Compound & Symmetry & Case & Method & Remark & Result \\
\hline
O-precovered Ru(0001) (0.25 ML, hcp sites, 2×2) & - & O atom (bonded to C, and to Ru of the surface; one of 2 alike) of intact adsorbed RuCpEt(CO)2, coverage = 0.99/nm2 & PBEsol ΔSCF on r2SCAN+rVV10 geometries & not checked against measurements; at best metastable, as a reacted form is lower & core-level O 1s binding-energy shift (relative to O bonded to C in gaseous RuCpEt(CO)2, after adding the adsorbate-free surface's work function) -2.25 eV \\
monoclinic HfO$_{2}$(001) sandwiched between TaN(001) electrodes & - & O atom (bonded to 2 Hf at 1.98 to 2.19 Å and 1 Ta at 2.09 Å; 3.0 Å from the defect's centre; 2.0 Å into the monoclinic HfO2(001) from the electrode's outer plane) at O on N's site (in the electrode's outer plane) in a stack & LAK ΔSCF on r2SCAN geometries & atoms' shifts narrowly missed their lab check; one small model of the interface; the stack has a lower, rebuilt form & O 1s core-level shift relative to the same atom in the defect-free structure 0.12 eV \\
bare (0001)-oriented cobalt surface & - & O atom (bonded to C, and to 2 Co of the surface) of intact adsorbed acetic acid, coverage = 1.19/nm2 & RPBE ΔSCF on r2SCAN+rVV10 geometries & not checked against measurements & ΔE$_{B}$(O 1s) relative to C-bonded O in AcOH gas with the surface's pre-adsorption work function added -0.69 eV \\
ZrHfO$_{4}$ & #7 & Ga$_\text{Hf}$–H$_\text{i}$ pair, polar orthorhombic phase, Hf and Zr in alternate (001) planes, charge -2, atom: O with 1 Ga at 1.97 Å, 2 Zr at 2.16 to 2.58 Å and 1 Hf at 2.28 Å, 2.0 Å from the defect & r2SCAN ΔSCF & such values missed their lab check & oxygen 1s core-electron binding energy minus its value at the same site in the defect-free lattice -0.48 eV; O 1s core-level binding energy shift relative to the average over O sites in the perfect crystal -0.70 eV; initial-state contribution to the O 1s core-level shift relative to the same site in the perfect crystal -0.25 eV; final-state term of the O 1s CLS (referenced to the equivalent site in the defect-free bulk) -0.23 eV \\
indium zinc oxide (amorphous, 1 In per 3 Zn) & - & O atom (neighbours Zn at 1.98 Å (which has 3 O), Zn at 1.98 Å (4 O), Zn at 2.00 Å (4 O), In at 2.13 Å (6 O); 3.24 Å from the defect) at interstitial H (charge -1; as H on metal; nearest metals Zn at 1.6 Å, Zn at 1.7 Å, Zn at 2.6 Å, Zn at 2.6 Å and Zn at 2.8 Å) & HSE06 ΔSCF on r2SCAN geometries & not checked against measurements; a learned potential made the glass; usually not the lowest form at this charge; includes a lasting rearrangement of the glass; without the cell's charged background, about 0.2 eV higher per unit of positive charge & ΔBE(O 1s) relative to the O mean in the defect-free film 0.59 eV \\
amorphous In-Zn oxide (In:Zn = 5:1) & - & O atom (neighbours Zn at 2.00 Å (which has 4 O), In at 2.06 Å (4 O), In at 2.18 Å (6 O), In at 2.33 Å (6 O); 3.22 Å from the defect) at an O vacancy (charge 0; the missing O was bonded to 3 In and 1 Zn; nearest metals In at 1.8 Å, Zn at 2.4 Å, In at 2.6 Å, In at 2.7 Å and In at 3.0 Å) & HSE06 ΔSCF on r2SCAN geometries & not checked against measurements; a learned potential made the glass; it may ionize in a larger cell & ΔBE(O 1s) relative to the O mean in the defect-free film 0.49 eV \\
beta-Ga$_{2}$O$_{3}$ & #12 & N$_\text{O}$, charge +1, on the O site with 3 Ga at 1.84 to 1.94 Å, atom: O with 1 N at 1.56 Å and 3 Ga at 2.02 to 2.23 Å, 1.6 Å from the defect & PBEsol ΔSCF on r2SCAN geometries & such values missed their lab check & oxygen 1s core-electron binding energy minus its value at the same site in the defect-free lattice 2.54 eV; O 1s core-level binding energy shift relative to the average over O sites in the perfect crystal 2.65 eV \\
rutile TiO$_{2}$ & #136 & W$_\text{Ti}$, charge +2, atom: O with 1 W at 1.91 Å and 2 Ti at 2.05 to 2.06 Å, 1.9 Å from the defect & HSE06 ΔSCF on r2SCAN geometries & such values missed their lab check & E$_{B}$(O 1s) − E$_{B}$(O 1s, perfect crystal) 0.52 eV \\
am-InGaZnO$_{4}$ & - & O atom (neighbours Ga at 1.84 Å (which has 4 O), Ga at 1.87 Å (5 O), In at 2.09 Å (5 O); 2.75 Å from the defect) at an O vacancy holding one H (charge +1; as H on metal; the missing O was bonded to 1 In, 1 Ga and 1 Zn; nearest metals Ga at 2.0 Å, In at 2.3 Å, Zn at 2.5 Å, Ga at 2.8 Å and Ga at 3.2 Å) & r2SCAN ΔSCF & not checked against measurements; a learned potential made the glass; without the cell's charged background, about 0.2 eV higher per unit of positive charge & ΔBE(O 1s) relative to the O mean in the defect-free film 0.35 eV \\
gallium zinc oxide (amorphous, 1 Ga per 1 Zn) & - & O atom (neighbours Ga at 1.84 Å (which has 4 O), Ga at 1.86 Å (4 O), Zn at 2.02 Å (4 O)), sample 2, generated by quenching, no defect introduced & HSE06 ΔSCF on r2SCAN geometries & not checked against measurements; a learned potential made the glass & ΔBE(O 1s) relative to the O mean in the defect-free film 0.24 eV \\
bare (111)-oriented iridium surface & - & O atom (bonded to H and C, and to Ir of the surface) of intact adsorbed iPrOH, coverage = 0.98/nm2 & RPBE ΔSCF on r2SCAN+rVV10 geometries & not checked against measurements & core-level O 1s binding-energy shift (relative to O bonded to H and C in gaseous iPrOH, after adding the adsorbate-free surface's work function) -0.55 eV \\
amorphous In-Ga-Zn oxide (In:Ga:Zn = 1:2:1) & - & O atom (neighbours Ga at 1.85 Å (which has 4 O), Zn at 1.95 Å (4 O), In at 2.09 Å (4 O); 3.35 Å from the defect) at an O vacancy (charge 0; the missing O was bonded to 1 In, 2 Ga and 1 Zn; nearest metals Ga at 1.6 Å, In at 1.6 Å, Zn at 1.9 Å, Ga at 3.2 Å and Ga at 3.2 Å) & HSE06 ΔSCF on r2SCAN geometries & not checked against measurements; a learned potential made the glass; includes a lasting rearrangement of the glass & ΔBE(O 1s) relative to the O mean in the defect-free film -0.64 eV \\